Calculated properties

RPBE predicts that Al_2 on TiN(111):F, with F in all sites of the next N layer (lowest form found, unreacted with the surface) (remark: the same calculation in r2SCAN+rVV10 missed its lab check; rests on an intact structure that is metastable against reacting with the surface; an idealized termination) has an energy per atom relative to the bulk metal of 2.21 eV and a binding energy per atom against free atoms (positive if bound) of 0.95 eV.
r²SCAN gives a substitutional Nb atom neighboring a lattice vacancy in tungsten [Im-3m] (in the lowest form on its migration path) (remark: the same calculation in PBEsol missed its lab check) a relaxation volume of -3.7 Å³.
r²SCAN ΔSCF predicts that F incorporated on the O sublattice neighboring Lu incorporated on the Hf sublattice in monoclinic hafnium oxide (charge 0, on the O site with 3 Hf at 2.04 to 2.14 Å, atom: Lu with 6 O at 2.13 to 2.31 Å and 1 F at 2.22 Å, part of the defect) (remark: such values missed their lab check, which had only other elements) has a core-level Lu 4d binding-energy shift (relative to Lu on Hf's site at charge -1) of 0.54 eV, an initial-state part of the Lu 4d shift (relative to Lu on Hf's site at charge -1) of 0.48 eV and a final-state (screening) part of the Lu 4d shift (relative to Lu on Hf's site at charge -1) of 0.06 eV.
rev-vdW-DF2 predicts that the reaction Hf(N(CH3)2)2(NH2)(Cp)* + H* → Hf(N(CH3)2)(NH2)(Cp)* + HN(CH3)2* on Hf/N-terminated HfN(100) (remark: a much lower path may exist) has a Hf-N distance in the transition state (breaking bond) of 3.58 Å, a N-H distance in the transition state (forming bond) of 1.41 Å, a magnitude of the transition state's imaginary frequency (rigid slab) of 606 cm-1, a net Bader charge on the adsorbate in the transition state of -0.49 e and a zero-point correction to the forward barrier of -0.02 eV.
r²SCAN + Kubo-Greenwood on PBEsol geometries gives Al lattice sites left vacant at random in Al3Y intermetallic [P6_3/mmc] (6.2 per 100 lattice sites, or 8% of the Al sites, atoms at rest, averaged over directions) a residual resistivity of 89.1 μΩ cm and a residual resistivity per defect concentration of 14 μΩ cm per % of sites.
r²SCAN predicts that cleavage fracture on (10-10) planes in molybdenum monocarbide [P-6m2] (WC-type structure, cut between atomic planes 1.68 Å apart, with C outermost on one side and Mo on the other) (remark: not checked against measurements) has a relaxed work of separation (both faces together, in the 1×1 cell) of 6.72 J/m², a rigid work of separation (both faces together, unrelaxed) of 7.74 J/m², a peak traction (in rigid separation) of 58.1 GPa, an opening at the peak traction of 0.53 Å and a rigid work of separation per broken bond of 1.98 eV.
HSE06 gives Cd incorporated on the Ga sublattice neighboring Mg incorporated on the Ga sublattice in hexagonal gallium nitride (charge 0, spin 1, about Cs symmetry, nucleus: Cd with 4 N at 2.12 to 2.21 Å, part of the defect, 2.21 Å from the atom with the most spin) (remark: the isotropic part lacks core polarization) a principal ¹¹¹Cd hyperfine value (smallest in size) of 419 MHz, a principal ¹¹¹Cd hyperfine value (middle in size) of 459 MHz and a principal ¹¹¹Cd hyperfine value (largest in size) of 506 MHz.
G0W0@ωB97X-D3(BJ)//ωB97X-D3(BJ) gives gaseous Nb(OEt)3 (name: triethoxoniobium) (remark: not checked against measurements) a binding energy of occupied level 1 (counted from the highest, with levels of like energy grouped) of 5.6 eV, a binding energy of occupied level 2 (counted from the highest, with levels of like energy grouped) of 10.3 eV, a binding energy of occupied level 3 (counted from the highest, with levels of like energy grouped) of 10.5 eV, a binding energy of occupied level 4 (counted from the highest, with levels of like energy grouped) of 11.0 eV, a binding energy of occupied level 5 (counted from the highest, with levels of like energy grouped) of 11.0 eV and a binding energy of occupied level 6 (counted from the highest, with levels of like energy grouped) of 13.4 eV.
LAK on r²SCAN geometries gives an O atom (bonded to 1 In and 3 Zn; to 2 In and 2 Zn without the defect; 2.03 Å from the defect) at an O vacancy with one H 3.5 Å away (charge -1; as H on metal; the missing O was bonded to 1 In and 3 Zn; the metals nearest to the vacant site are Zn at 1.5 Å, Zn at 2.0 Å, Zn at 2.1 Å, In at 2.1 Å and In at 3.5 Å) in amorphous In-Zn mixed oxide with a molar In-to-Zn ratio of 1:3 (remark: such values missed their lab check; a learned potential made the glass; it may ionize in a larger cell; metals trap two of the electrons, and in HSE06 such forms are almost never as stable as charge +1) a quadrupole coupling C_Q of ¹⁷O of -0.81 MHz.
r²SCAN gives an In atom (bonded to 5 O; 3.79 Å from the defect) at interstitial H (charge -1; as a hydroxyl; nearest metals Zn at 2.5 Å, In at 2.5 Å, Zn at 2.5 Å, In at 2.9 Å and Zn at 3.1 Å) in amorphous In-Zn oxide (In:Zn = 2:1) (remark: such values missed their lab check, which had only other elements; a learned potential made the glass; it may ionize in a larger cell; metals trap two of the electrons, and in HSE06 such forms are almost never as stable as charge +1) a quadrupole coupling C_Q of ¹¹⁵In of 298 MHz and a field-gradient asymmetry η of 0.51.
r²SCAN+rVV10 predicts that the reaction Si-H + HBr → Si-Br + H2 of one molecule with one Si-H bond in hydrogenated amorphous silicon carbon nitride (SiCN:H) with 21 at.% H (model composition Si46N32C26H28) (mean over 3 typical bonds) (remark: this method missed its lab check on reaction energies; the glass is a bond-switching model; this glass's gap and easiest reactions may be those of defects; many such bonds gave no path) has a reaction energy (from the free gas and the empty glass, with the by-product removed to the gas, negative if favourable) of -0.68 eV.
ωB97M-V/SMD//B3LYP-D4 gives the sixth transition state in the aqueous cleavage of the Si-N bond of SiF2-NH in the ring SiF2NH(SiH2NH)2 (a cluster model of silicon nitride) by water (helped by H3PO4) (3 further explicit waters, etchant at 1 mol/L, associative path; at this point: H transfer) a Si-N Wiberg bond order (bond to the leaving group) of 0.62, an intrinsic atomic orbital charge on the central Si of 1.92 e and an intrinsic atomic orbital charge on the leaving N of -1.08 e.